Calculated properties

Calculations on ZnZrGe<sub>2</sub> in No. 129 with r2SCAN yield a mean Bader charge (Zr) of 1.49 e, a mean Bader charge (Zn) of 0.05 e and a mean Bader charge (Ge) of -0.77 e.
With HSE06, we obtain for Ag<sub>2</sub>BaSe<sub>2</sub> in No. 141 a computed least direct gap of 2.83 eV and a computed band gap with spin-orbit coupling of 2.72 eV.